First-principles data

We ran DFT-r2SCAN on a neutral Ti vacancy in K2TiS3 in C2/c (24-atom cell) and found that its average outward movement of the atoms coordinating the defect site is -0.312 Å and its max. displacement of host atoms is 1.040 Å.

We ran DFT-r2SCAN on a neutral Mo-on-Pd antisite (MoPd) in Hf3Mo2Pd in Cmmm, No. 65 (24-atom simulation cell) and found that its average outward movement of the atoms coordinating the defect site is -0.021 Å and its max. displacement of host atoms is 0.043 Å.

When a neutral Bi-on-Mn antisite (BiMn) in MnBiS2Cl in Pnma, No. 62 (40-atom simulation cell) is calculated with DFT-r2SCAN (remark: not the ground state), the average outward movement of the atoms coordinating the defect site is 0.189 Å and the max. displacement of host atoms is 0.442 Å.

We ran DFT-r2SCAN on a neutral Zr-on-Nb antisite (ZrNb) (site 2 of 2) in ZrNb2N3 in R32, No. 155 (48-atom simulation cell) and found that its average outward movement of the atoms coordinating the defect site is 0.024 Å and its max. displacement of host atoms is 0.034 Å.

We ran DFT-r2SCAN on a neutral N vacancy defect (VN) (site 1 of 5) in Sc3In3Ga2N8 in C2/m, No. 12 (48-atom simulation cell) and found that its average outward movement of the atoms coordinating the defect site is 0.042 Å and its max. displacement of host atoms is 0.203 Å.

When a neutral Mn-on-Al antisite (MnAl) in MnAu5Al in P4/mmm, No. 123 (28-atom simulation cell) is calculated with DFT-r2SCAN, the average outward movement of the atoms coordinating the defect site is 0.046 Å and the max. displacement of host atoms is 0.070 Å.

We ran DFT-r2SCAN on a neutral Pt vacancy defect (VPt) (site 3 of 3) in Pt5AgZn6 in Cmmm, No. 65 (36-atom simulation cell) and found that its average outward movement of the atoms coordinating the defect site is -0.020 Å and its max. displacement of host atoms is 0.072 Å.

When a neutral Ag vacancy (next to 10 Ag and 2 Cr) in CrAg8 in I4/mmm (27-atom cell) is calculated with DFT-r2SCAN, the average outward movement of the atoms coordinating the defect site is -0.031 Å and the max. displacement of host atoms is 0.047 Å.

When a neutral Pt vacancy defect (VPt) (site 2 of 3) in HfPt3S3Se5 in Cm, No. 8 (24-atom simulation cell) is calculated with r2SCAN+D3(BJ), the average outward movement of the atoms coordinating the defect site is -0.118 Å and the max. displacement of host atoms is 0.713 Å.

We ran DFT-r2SCAN on a neutral N vacancy in SrNi2Si2N in I4/mmm (30-atom cell) and found that its average outward movement of the atoms coordinating the defect site is 0.071 Å and its max. displacement of host atoms is 0.071 Å.

We ran DFT-HSE06 on a neutral Se vacancy defect (VSe) (site 4 of 6) in Ag3In2GaSe6 in C2, No. 5 (24-atom simulation cell) and found that its average outward movement of the atoms coordinating the defect site is -0.418 Å and its max. displacement of host atoms is 0.843 Å.

We ran DFT-r2SCAN on a neutral Zn-on-Y antisite (ZnY) (next to 6 Ga and 1 Zn) in Y4ZnGa3 in Pmm2, No. 25 (32-atom simulation cell) and found that its average outward movement of the atoms coordinating the defect site is -0.002 Å and its max. displacement of host atoms is 0.070 Å.

We ran DFT-r2SCAN on a neutral C vacancy defect (Va_C) in Ti2VCN2 in I4/mmm, No. 139 (30-atom simulation cell) and found that its average outward movement of the atoms coordinating the defect site is 0.110 Å and its max. displacement of host atoms is 0.129 Å.

We ran DFT-r2SCAN on a neutral Mg vacancy defect (VMg) (site 3 of 3) in Mg5Ag4Zn in P4/mmm, No. 123 (40-atom simulation cell) and found that its average outward movement of the atoms coordinating the defect site is -0.170 Å and its max. displacement of host atoms is 0.495 Å.

We ran DFT-PBEsol on a neutral Gd vacancy defect (VGd) in GdCo2Si2 in I4/mmm, No. 139 (40-atom simulation cell) and found that its average outward movement of the atoms coordinating the defect site is -0.017 Å and its max. displacement of host atoms is 0.047 Å.

We ran DFT-r2SCAN on a neutral N vacancy defect (VN) (site 5 of 8) in ScAlN2 in Pm, No. 6 (32-atom simulation cell) and found that its average outward movement of the atoms coordinating the defect site is 0.013 Å and its max. displacement of host atoms is 0.096 Å.

We ran DFT-PBEsol on a neutral Se vacancy in Zr6CoSe2 in P31m (27-atom cell) and found that its average outward movement of the atoms coordinating the defect site is 0.019 Å and its max. displacement of host atoms is 0.064 Å.

When a neutral Zr vacancy defect (VZr) (site 1 of 2) in Zr2MoN3 in C2/m, No. 12 (36-atom simulation cell) is calculated with DFT-r2SCAN, the average outward movement of the atoms coordinating the defect site is 0.093 Å and the max. displacement of host atoms is 0.114 Å.

When a neutral Ga vacancy defect (VGa) (site 6 of 7) in Ga7PSb6 in P1, No. 1 (28-atom simulation cell) is calculated with DFT-r2SCAN, the average outward movement of the atoms coordinating the defect site is -0.300 Å and the max. displacement of host atoms is 0.430 Å.

When a neutral Mn vacancy defect (VMn) in CuMnSnSe4 in Imma, No. 74 (28-atom simulation cell) is calculated with DFT-r2SCAN, the average outward movement of the atoms coordinating the defect site is 0.020 Å and the max. displacement of host atoms is 0.206 Å.

When a neutral P-on-Al antisite (PAl) in Al4Sb3P in P-43m, No. 215 (32-atom simulation cell) is calculated with DFT-PBEsol, the average outward movement of the atoms coordinating the defect site is 0.055 Å and the max. displacement of host atoms is 0.226 Å.

We ran r2SCAN+D3(BJ) on a neutral S vacancy defect (VS) in Pt3S4Te2 in C2/m, No. 12 (27-atom simulation cell) and found that its average outward movement of the atoms coordinating the defect site is -0.029 Å and its max. displacement of host atoms is 0.885 Å.

We ran DFT-r2SCAN on a neutral Zn-on-Ti antisite (ZnTi) (site 1 of 4) in Ti8ZnSb2 in P-1, No. 2 (33-atom simulation cell) and found that its average outward movement of the atoms coordinating the defect site is 0.001 Å and its max. displacement of host atoms is 0.184 Å.

We ran DFT-r2SCAN on a neutral Nb vacancy defect (VNb) in Ba3Nb4O12 in Im-3m, No. 229 (38-atom simulation cell) and found that its average outward movement of the atoms coordinating the defect site is 0.176 Å and its max. displacement of host atoms is 0.263 Å.

When a neutral Sr vacancy defect (VSr) in BaSr2InO in P4/mmm, No. 123 (30-atom simulation cell) is calculated with DFT-r2SCAN, the average outward movement of the atoms coordinating the defect site is 0.128 Å and the max. displacement of host atoms is 0.298 Å.

We ran DFT-r2SCAN on a neutral S vacancy defect (VS) in PdNi2S4 in I41/amd, No. 141 (28-atom simulation cell) and found that its average outward movement of the atoms coordinating the defect site is 0.146 Å and its max. displacement of host atoms is 0.298 Å.

When a neutral Pd vacancy (site 4 of 4) in Zr2Pd9Cu in P4/mmm (24-atom cell) is calculated with DFT-r2SCAN, the average outward movement of the atoms coordinating the defect site is -0.036 Å and the max. displacement of host atoms is 0.109 Å.

When a neutral Ir-on-Ru antisite (Ir_Ru) in VRuIr6 in P4/mmm, No. 123 (32-atom simulation cell) is calculated with DFT-r2SCAN, the average outward movement of the atoms coordinating the defect site is 0.011 Å and the max. displacement of host atoms is 0.012 Å.

We ran DFT-r2SCAN on a neutral N vacancy defect (VN) (site 6 of 7) in Ga2Al6N7P in P3m1, No. 156 (48-atom simulation cell) and found that its average outward movement of the atoms coordinating the defect site is -0.028 Å and its max. displacement of host atoms is 0.096 Å.

We ran DFT-r2SCAN on a neutral Ta vacancy defect (VTa) in Sr3Ta2O7 in I4/mmm, No. 139 (24-atom simulation cell) and found that its average outward movement of the atoms coordinating the defect site is 0.148 Å and its max. displacement of host atoms is 0.539 Å.

We ran DFT-r2SCAN on a neutral Sb-on-P antisite in In2Al2PSb3 in P-4m2 (32-atom cell) and found that its average outward movement of the atoms coordinating the defect site is 0.186 Å and its max. displacement of host atoms is 0.187 Å.

When a neutral Ti vacancy defect (VTi) in TiMnIrGe in F-43m, No. 216 (32-atom simulation cell) is calculated with DFT-r2SCAN, the average outward movement of the atoms coordinating the defect site is -0.038 Å and the max. displacement of host atoms is 0.116 Å.